Task: estimate the r2SCAN result for hexagonal CsTi2TaS6 (P63/mcm).
Answer: modulus of elasticity in shear 18 GPa and elastic modulus 45 GPa